Simulation summary

| formula | space group | method | result |
|---|---|---|---|
| W₂Ta | Cmcm | LAK | calculated band-gap energy 0.00 eV |
| Heusler HfNi₂Al | Fm3̄m | HISS | atomic volume 13.7 A^3/atom |
| C₂H₃CuClN | P2₁/m | HSE06+D3(BJ) | formation energy -0.10 eV per atom |
| NiZnSi | Pmmm | DFT (PBEsol) | near-Fermi-level density of states (DOS, window half-width ≈ 0.2 eV) 0.422 states/eV per atom; mean Fermi speed 6.470 10⁵ m/s; Hill shear modulus 57.98 GPa; E_Hill 152.5 GPa; Poisson's ratio (Voigt–Reuss–Hill average) 0.315; speed of sound (longitudinal, polycrystalline) 5.911 km/s |